Relaxed structures from a DFT study of the aqueous cleavage of the Si-Si bond of SiF-Si at a corner of a ten-atom cage cut from silicon and capped with H, as on a (111) face (a cluster model of silicon) by water (helped by H3PO4); 3 further explicit waters

They can include metastable forms and fragments. Learned potentials proposed many of the starting structures.

The reactants' complex (1 F, 26 H, 8 O, 1 P and 10 Si atoms, singlet), relaxed in B3LYP-D4 in a continuum of water:
46
pbc="F F F"
F -3.351 0.641 -0.222
Si -2.255 -0.51 0.279
Si -1.098 -1.3 -1.605
Si 0.5 -2.86 -0.873
Si -0.62 -4.645 0.163
Si -1.822 -3.856 2.019
Si -0.347 -2.849 3.544
Si 0.778 -1.065 2.509
Si 1.984 -1.926 0.689
Si -0.833 0.509 1.842
Si -3.412 -2.279 1.302
O -1.786 1.918 -4.097
O 1.713 1.441 -1.144
P 1.269 2.655 -2.049
O 0.823 2.156 -3.374
O 2.488 3.628 -2.196
O 0.195 3.473 -1.25
O -2.278 2.913 -1.625
O 3.685 4.319 -0.017
O 2.735 2.065 1.241
H -0.464 -0.177 -2.334
H -2.066 -1.973 -2.514
H 1.258 -3.364 -2.055
H 0.368 -5.665 0.609
H -1.552 -5.292 -0.802
H -2.536 -4.987 2.679
H 0.641 -3.859 4.015
H -1.105 -2.356 4.727
H 1.709 -0.426 3.483
H 2.841 -0.886 0.065
H 2.873 -3.011 1.193
H -1.641 0.915 3.025
H -0.215 1.726 1.259
H -4.195 -1.766 2.46
H -4.353 -2.899 0.329
H -2.243 2.54 -2.544
H -0.816 1.997 -3.913
H 2.055 1.661 -0.229
H -1.962 2.547 -4.813
H 2.974 3.918 -1.345
H -2.677 2.213 -1.08
H -0.789 3.192 -1.35
H 3.483 3.539 0.551
H 4.65 4.333 -0.108
H 3.305 1.377 1.621
H 2.089 2.276 1.935

The products' complex (1 F, 26 H, 8 O, 1 P and 10 Si atoms, singlet), relaxed in B3LYP-D4 in a continuum of water:
46
pbc="F F F"
F 3.469 -0.174 -0.283
Si 2.238 0.142 0.772
Si 2.611 2.171 1.887
Si 0.614 2.578 3.048
Si 0.188 0.827 4.553
Si 0.045 -1.234 3.438
Si -1.711 -1.224 1.871
Si -2.493 0.892 1.205
Si -1.101 2.771 1.446
Si -3.202 0.784 -1.03
Si 2.013 -1.678 2.24
O 0.758 2.031 -2.275
O 1.745 -1.826 -3.6
P 0.295 -1.378 -3.215
O 0.076 0.059 -3.804
O -0.609 -2.301 -4.101
O 0.024 -1.472 -1.75
O 0.873 0.352 -0.116
O 3.325 -2.639 -1.731
O -3.165 -1.825 -4.112
H 3.772 2.022 2.804
H 2.891 3.263 0.916
H 0.724 3.859 3.804
H 1.265 0.776 5.58
H -1.101 1.088 5.253
H -0.195 -2.317 4.435
H -2.882 -1.932 2.463
H -1.289 -2.007 0.68
H -3.693 1.158 2.053
H -0.506 3.134 0.132
H -1.985 3.902 1.848
H -2.038 0.884 -1.941
H -3.906 -0.499 -1.311
H 1.888 -2.957 1.487
H 3.206 -1.751 3.127
H 0.8 1.575 -1.401
H 0.043 2.679 -2.186
H 2.335 -2.165 -2.84
H 0.341 0.846 -3.209
H -1.603 -2.095 -4.086
H -4.135 1.902 -1.339
H 0.521 -0.389 -0.704
H 2.893 -3.241 -1.105
H 3.549 -1.85 -1.205
H -3.528 -1.794 -3.211
H -3.358 -0.948 -4.483

An intermediate (1 F, 26 H, 8 O, 1 P and 10 Si atoms, singlet), relaxed in B3LYP-D4 in a continuum of water:
46
pbc="F F F"
F 0.447 -1.553 -1.608
Si 0.616 -0.567 -0.114
Si -1.682 -0.04 -0.145
Si -2.791 -0.844 1.766
Si -2.125 -3.043 2.244
Si 0.149 -3.114 2.82
Si 0.588 -1.63 4.578
Si 0.071 0.525 3.818
Si -2.258 0.568 3.559
Si 1.119 0.973 1.756
Si 1.487 -2.456 1.001
O 2.654 2.818 -0.808
O -0.494 -0.097 -5.083
P 0.308 1.005 -4.345
O -0.701 1.695 -3.373
O 1.559 0.559 -3.657
O 0.622 1.984 -5.554
O 1.72 0.394 -1.157
O 0.123 3.474 -1.736
O -1.189 -2.061 -3.641
H -2.39 -0.569 -1.346
H -1.849 1.441 -0.162
H -4.264 -0.825 1.519
H -2.369 -3.911 1.056
H -2.943 -3.584 3.366
H 0.51 -4.508 3.216
H -0.217 -1.969 5.786
H 2.027 -1.734 4.954
H 0.476 1.528 4.849
H -2.734 1.946 3.251
H -2.937 0.126 4.809
H 2.585 1.036 2.068
H 0.749 2.395 1.454
H 2.836 -2.122 1.55
H 1.672 -3.633 0.104
H 2.936 3.193 0.042
H 0.138 4.347 -2.158
H -0.805 -0.903 -4.506
H -0.33 2.399 -2.72
H 1.633 0.385 -2.193
H 3.397 2.963 -1.418
H 2.098 1.287 -0.9
H 1.267 2.684 -5.353
H 1.041 3.321 -1.412
H -2.108 -1.962 -3.344
H -0.641 -1.924 -2.833

An intermediate (1 F, 26 H, 8 O, 1 P and 10 Si atoms, singlet), relaxed in B3LYP-D4 in a continuum of water:
46
pbc="F F F"
F 0.25 -0.417 -1.921
Si -0.65 0.37 -0.472
Si 1.28 0.005 0.83
Si 2.256 2.022 1.546
Si 2.35 3.557 -0.227
Si 0.19 4.153 -0.926
Si -1.047 4.961 0.893
Si -1.211 3.232 2.466
Si 0.957 2.898 3.29
Si -1.97 1.261 1.424
Si -0.943 2.288 -1.805
O -2.42 -1.794 -3.248
O 0.593 -5.216 -1.599
P -0.035 -3.883 -1.817
O -0.79 -3.398 -0.516
O 1.05 -2.802 -2.151
O -1.067 -3.954 -2.985
O -1.742 -0.972 -0.689
O 0.602 -3.969 1.866
O 1.867 -5.667 0.516
H 0.909 -0.769 2.053
H 2.328 -0.794 0.133
H 3.643 1.752 2.028
H 3.101 2.962 -1.369
H 3.091 4.776 0.204
H 0.293 5.205 -1.981
H -2.397 5.378 0.418
H -0.394 6.16 1.492
H -2.111 3.655 3.582
H 0.951 1.933 4.426
H 1.538 4.177 3.791
H -3.393 1.542 1.036
H -2.093 0.259 2.536
H -2.395 2.636 -1.84
H -0.517 2.109 -3.224
H -2.217 -1.377 -2.377
H -2.045 -1.194 -3.913
H 2.807 -5.437 0.407
H -1.187 -2.464 -0.559
H 0.753 -1.836 -2.078
H -2.551 -0.949 -0.155
H -1.61 -3.094 -3.154
H 1.116 -3.208 2.183
H 0.045 -3.623 1.135
H 1.389 -5.519 -0.403
H 1.425 -4.956 1.153

An intermediate (1 F, 26 H, 8 O, 1 P and 10 Si atoms, singlet), relaxed in B3LYP-D4 in a continuum of water:
46
pbc="F F F"
F -0.348 -0.268 -1.693
Si -0.046 0.617 0.067
Si -2.06 1.75 -0.357
Si -3.721 1.139 1.193
Si -3.776 -1.191 1.469
Si -1.769 -1.961 2.41
Si -1.328 -0.824 4.412
Si -1.097 1.454 3.913
Si -3.218 2.184 3.23
Si 0.466 1.747 2.176
Si 0.028 -1.561 0.949
O 0.942 2.304 -3.284
O 1.24 -1.278 -3.223
P 2.754 -1.324 -2.927
O 3.546 -0.74 -4.107
O 3.045 -0.59 -1.589
O 3.281 -2.769 -2.808
O 1.379 1.179 -0.756
O 2.359 -4.233 -0.946
O 2.952 1.545 -4.87
H -2.59 1.553 -1.734
H -1.821 3.215 -0.189
H -5.05 1.603 0.696
H -3.998 -1.849 0.15
H -4.917 -1.564 2.352
H -1.876 -3.429 2.665
H -2.429 -1.035 5.394
H -0.077 -1.366 5.015
H -0.684 2.195 5.142
H -3.235 3.661 3.037
H -4.24 1.852 4.264
H 1.784 1.306 2.736
H 0.608 3.229 1.998
H 1.289 -1.729 1.73
H 0.031 -2.628 -0.094
H 1.067 1.885 -2.404
H 2.925 -4.198 -0.157
H 0.571 -0.85 -2.536
H 3.305 0.25 -4.432
H 2.396 0.139 -1.281
H 0.113 1.93 -3.62
H 1.9 1.847 -0.283
H 2.907 -3.35 -2.038
H 1.502 -3.877 -0.654
H 2.206 1.863 -4.282
H 3.683 2.169 -4.735

An intermediate (1 F, 26 H, 8 O, 1 P and 10 Si atoms, singlet), relaxed in B3LYP-D4 in a continuum of water:
46
pbc="F F F"
F 0.496 -2.283 -1.77
Si 0.413 -1.439 -0.352
Si -1.857 -0.845 -0.066
Si -2.516 -0.675 2.181
Si -1.801 -2.578 3.349
Si 0.541 -2.568 3.457
Si 1.259 -0.645 4.6
Si 0.558 1.394 3.668
Si -1.752 1.274 3.248
Si 1.768 1.887 1.705
Si 1.393 -2.836 1.285
O -0.696 3.391 -0.521
O -0.812 1.023 -3.305
P 0.479 1.869 -3.467
O 0.214 3.249 -2.852
O 1.68 1.127 -2.832
O 0.836 2.126 -4.947
O 1.362 -0.124 -0.663
O 0.99 -0.068 -6.213
O -0.544 -1.362 -4.228
H -2.682 -1.898 -0.725
H -2.102 0.444 -0.768
H -4.01 -0.642 2.171
H -2.289 -3.814 2.674
H -2.364 -2.562 4.729
H 0.998 -3.767 4.224
H 0.758 -0.802 5.998
H 2.749 -0.684 4.68
H 0.666 2.375 4.801
H -2.179 2.441 2.42
H -2.521 1.361 4.525
H 3.083 2.307 2.329
H 1.185 3.28 1.474
H 2.868 -2.635 1.246
H 1.111 -4.239 0.862
H 0.01 3.289 0.152
H 0.528 -0.681 -5.597
H -0.769 0.06 -3.649
H -0.155 3.292 -1.867
H 1.528 0.614 -1.946
H -1.309 2.654 -0.357
H 1.552 0.55 0.136
H 0.95 1.258 -5.513
H 1.897 -0.406 -6.286
H -1.354 -1.827 -4.493
H -0.161 -1.885 -3.498
